Calculated properties

With DD-PBE0 on HSE06 geometries, we obtain for a defect pair of an O dopant on an As site and an As-on-Ga antisite in zinc blende gallium arsenide (charge 0, spin 1/2, about C3v symmetry, nucleus: Ga with 4 As at 2.45 to 2.46 Å, 11.96 Å from the atom with the most spin, mean of 3 alike) (remark: this charge is never the stable one; the cell is far too small for this state) a spin-up minus spin-down electron count in the atom's Voronoi cell of 0.006 electrons.
With DD-PBE0 on HSE06 geometries, we obtain for a defect pair of a N dopant on an O site and a Ge dopant on a Ga site in monoclinic gallium(III) oxide (charge +1, spin 1/2, on the Ga site with 4 O at a mean 1.84 Å and the O site with 3 Ga at a mean 1.87 Å, about C1 symmetry, nucleus: N with 1 Ge at 1.83 Å and 2 Ga at 1.91 to 2.01 Å, part of the defect and with the most spin) an a_iso(¹⁴N) of 34.8 MHz, a dipolar hyperfine coupling T of ¹⁴N (A∥ = A_iso + 2T) of 41.4 MHz, a quadrupolar coupling constant CQ for nitrogen-14 of 3.80 MHz and a spin-up minus spin-down electron count in the atom's Voronoi cell of 0.872 electrons.
With PBEsol on HSE06 geometries, we obtain for a defect pair of H in an interstitial position and a Si dopant on an Al site in theta-aluminum oxide (charge +1, spin 1/2, on the Al site with 4 O at a mean 1.77 Å, about C1 symmetry, nucleus: Al with 6 O at 1.86 to 1.99 Å, 4.0 Å from the atom with the most spin) (remark: this charge is never the stable one; the isotropic part lacks core polarization) a ²⁷Al isotropic hyperfine coupling constant of 25.2 MHz and a ²⁷Al anisotropic hyperfine constant b (A∥ = a + 2b) of 1.71 MHz.
Calculations on H3PO4-induced Si–O scission of SiF3-OSi(NH2)3 (SiON cluster model) in water (3 further explicit waters, etchant at 1 mol/L, associative path) with ωB97M-V/C-PCM//B3LYP-D4 (remark: this method missed its lab check; the change with temperature is unreliable) yield a log10 of the Eyring rate constant per bond (s⁻¹) at 80 °C and 1 M etchant of 8.9 and a log10 of the Eyring rate constant per bond (s⁻¹) at 160 °C and 1 M etchant of 7.8.
Calculations on a surface O atom (bonded to Si, and to Ga of the adsorbate; accepting an H bond from O; 0.1 Å below the adsorbate-free surface's top heavy atom) beside reacted Ga(NEt2)3 (turned into C12H31GaN3 (with H from the slab, on O)) on (101)-oriented α-cristobalite SiO2 with a single-silanol surface concentration of 4.9 × 10¹⁴ cm⁻² (coverage 0.61 per nm²) with HSE06 ΔSCF on r²SCAN+rVV10 geometries (remark: its lab check passed, but had no case like this; other products may be lower) yield an O 1s BE (vs. E_vac of the adsorbate-free surface, one-point calibration to experiment) of 536.59 eV and a ΔEB(O 1s) relative to the substrate line of -1.37 eV.
With HSE06, we obtain for a defect pair of Li in an interstitial position and a substitutional Pt impurity in diamond cubic silicon [Fd-3m] (net spin 0 μB at charge +1 and 1 μB at charge 0) (remark: the spin is unsure; from an extrapolated curve; such barriers missed their lab check, and real ones can be far lower) a ΔEb for electron capture, q = +1 (classical, from potential energy curves along the configuration coordinate) of 0.81 eV.
Calculations on SiHCl3 on the Ni/Si-terminated NiSi(010) surface (b < a < c setting) with detailed balance with unit sticking on rev-vdW-DF2 (remark: this method missed its lab check on binding energies; some starts fell apart, so it may be short-lived) yield a log10 k_des (s⁻¹) at 200 °C of 6.6, a log10 k_des (s⁻¹) at 300 °C of 8.4 and a log10 k_des (s⁻¹) at 400 °C of 9.6.
Calculations on a top Ca atom (originally bonded to 7 F) carrying 2 H (the surface has 2 F fewer) on CaF2(111) (1.52 nm² cell) with r²SCAN+rVV10 yield a QTAIM charge of the Ca atom of 1.65 e, a combined Bader charge of the ligands of -1.53 e, a distance the Ca atom is displaced outwards of 0.00 angstrom, a bond length from the Ca atom to its nearest bonded surface atom of 2.33 angstrom and a CN of Ca to the surface (remaining bonds, excluding ligands) of 5.
Calculations on the Ge-Ge bond oxidation of Ge(GeH3)3-GeH3 (germanium cluster model) by peracetic acid with HF in aqueous solution (3 further explicit waters, etchant at 1 mol/L, its parts already together, one-step oxidation) with LC-ωPBE-D3(BJ)/SMD//B3LYP-D4 (remark: this method missed its lab check) yield a Gibbs free energy of association of the separated reactants into the reactant complex at 25 °C of 11.6 kJ mol⁻¹, a TS free energy vs. isolated reactants (2 new Ge-O bonds, Ge-Ge and O-O cleaved) at 25 °C of 177.0 kJ mol⁻¹ and a G_rel of the product complex (25 °C, reference: infinitely separated reactants) of -327.3 kJ mol⁻¹.
With r²SCAN, we obtain for an O atom (bonded to 3 Ga; 3.18 Å from the defect) at interstitial H (charge -1; as a hydroxyl; nearest metals Ga at 2.5 Å, Ga at 2.6 Å, In at 2.8 Å, Ga at 2.8 Å and Ga at 3.6 Å) in a-InGaZnO (In:Ga:Zn = 1:4:1) (remark: such values missed their lab check; a learned potential made the glass; metals trap two of the electrons, and in HSE06 such forms are almost never as stable as charge +1) a ¹⁷O NMR quadrupolar coupling parameter C_Q of 4.71 MHz and an electric field gradient asymmetry parameter of 0.76.
Calculations on a defect pair of a Si dopant on a Zr site and a La dopant on a Zr site in monoclinic zirconium dioxide [P2_1/c] (charge 0, spin 1/2, about C1 symmetry, nucleus: Zr with 7 O at 2.03 to 2.24 Å, 2.22 Å from the atom with the most spin) with PBEsol on HSE06 geometries (remark: a lower, rearranged state exists) yield an e²qQ/h (⁹¹Zr) of 29.8 MHz and a spin-up minus spin-down electron count in the atom's Voronoi cell of -0.007 electrons.
Calculations on the gas-phase ion-pair formation e⁻ + MnCp(CO)(PF3) → MnCp(CO)⁺ + PF3⁻ + e⁻ with B2GP-PLYP-D3(BJ)//ωB97X-D3(BJ) (remark: not checked against measurements; a ground state's spin is unsure; spin-contaminated) yield a reaction threshold energy from thermochemistry at 0 K of 7.74 eV.
Calculations on the gas-phase abstraction Rh(EtCp)(CO)2 + OH → Rh(cyclo[C(CH2CH2)CHCHCHCH])(CO)2 + H2O with ωB97M-V//ωB97X-D3(BJ) yield an Eckart transmission coefficient for the highest-energy transition state at 100 °C of 1, an Eckart transmission coefficient for the highest-energy transition state at 200 °C of 1, an Eckart transmission coefficient for the highest-energy transition state at 300 °C of 1 and an Eckart transmission coefficient for the highest-energy transition state at 400 °C of 1.
Calculations on perovskite CaTiO3 with 2 Na substituting for Ca and 1 O vacancy per 8 formula units (lowest arrangement found, stress-free, space group P1, pseudocubic axes a ≤ b ≤ c) with PBEsol (remark: not checked against measurements; the perovskite cell's tilts and polarity may come from its cation order; includes local shifts around the defects) yield an average polar displacement of Ti along a of 0.036 angstrom, a site-averaged Ti polar displacement δb of 0.091 angstrom and a mean polar off-centring of titanium along the c axis of 0.012 angstrom.
With transition-state theory on r²SCAN+rVV10, we obtain for an isolated Pd adatom at the B-type step (triangular microfacet) on Au(111) (remark: this method missed its lab check on barriers) a step-edge diffusion hop rate per path along the lower side of the step at 25 °C of 54000 s⁻¹, a step-edge diffusion hop rate per path along the lower side of the step at 100 °C of 1.8e+06 s⁻¹, a step-edge diffusion hop rate per path along the lower side of the step at 250 °C of 9.8e+07 s⁻¹ and a step-edge diffusion hop rate per path along the lower side of the step at 400 °C of 8.9e+08 s⁻¹.
Calculations on gaseous FeCpMe(CO)2 (name: dicarbonyl(cyclopentadienyl)(methyl)iron) with ωB97M-V//ωB97X-D3(BJ) yield a Fe 3d component of the MO emptied upon vertical ionization of 82 %, a C 2p component of the MO emptied upon vertical ionization of 11 % and an RMS radius of the orbital vacated by vertical ionization of 1.2 angstrom.